Calculated properties

Calculations on t-aluminium fluoride with r2SCAN (remark: without LO-TO splitting) yield a highest Γ-point phonon frequency of 790 cm^-1.
With r2SCAN+rVV10, we obtain for orthorhombic C2H6N4O4PRb (Fdd2) (remark: without LO-TO splitting) a highest Γ-point phonon frequency of 3562 cm^-1.